DFT results

rev-vdW-DF2 run on MeCp adsorbed on Ir(100) finished: shortest C–Ir bond length between adsorbate and surface = 2.15 Å, maximum C-C bond length within the adsorbate = 1.51 Å